Task: estimate the DFT-r2SCAN result for the (010) surface of CuAgS (space group #63) (10.1 Å thick film).
Answer: IP 4.95 eV

Q: What does DFT-HSE06 give for the (11-20) surface of AlGaPSb (space group #156) (6.1 Å thick film)?
A: The IP is 5.45 eV.

Q: What does DFT-HSE06 give for a nanosheet of BiSb3Se3Te3 (remark: doubtful)?
A: The IP is 5.81 eV.

Task: estimate the PBE+D3 result for the (001) surface of rutile SnO2 (space group #136) (9.6 Å thick film).
Answer: IP 6.56 eV
Experimentally, SnO2 (P42/mnm) has an ionisation energy of 8.6 eV.

Q: What does WC give for the (11-20) surface of CsK3Cl4 (space group R-3m) (4.6 Å film)?
A: The IP is 5.72 eV.

Task: estimate the HSE06@PBE result for the (100) surface of Ga3In2As5 (space group #5) (18.5 Å thick film).
Answer: IP 5.05 eV

Task: estimate the HSEsol result for the (11-20) surface of Al4PAs2Sb (space group #160) (10.2 Å thick film).
Answer: IP 5.47 eV

Q: What does DFT-PBEsol give for a sheet of SO6I2 (space group C2/c) (2 layers)?
A: The IP is 7.30 eV.